DFT results

At the PET-OMat-S (machine-learned potential) level, NaLiNb2S4 in P-3m1 shows an elastic constant C44 of 42.17 GPa, a Poisson's ratio (Hill average) of 0.240, a longitudinal speed of sound in a polycrystal of 5.795 km/s, a transverse speed of sound in a polycrystal of 3.391 km/s and an elastic Debye temperature of 434.3 K.
According to PET-OMat-S+D3(BJ) (machine-learned potential), HfSnS2Se2 in P-3m1, #164 has an elastic constant C44 of 6.59 GPa and a Poisson's ratio (Hill average) of 0.262.
At the PET-MAD-S 1.6 (machine-learned potential) level, Ge6Si3C in R3m, #160 shows an elastic constant C44 of 46.27 GPa, a Poisson's ratio (Hill average) of 0.249, a Vickers hardness (empirical estimate) of 7.667 GPa, a longitudinal speed of sound in a polycrystal of 5.833 km/s, a transverse speed of sound in a polycrystal of 3.374 km/s and an elastic Debye temperature of 412.1 K.
At the SevenNet-l3i5 (machine-learned potential) level, NaLi2MoF6 in R-3, #148 shows an elastic constant C44 of 17.19 GPa, a Poisson's ratio (Hill average) of 0.319, a longitudinal speed of sound in a polycrystal of 4.770 km/s, a transverse speed of sound in a polycrystal of 2.462 km/s and an elastic Debye temperature of 350.5 K.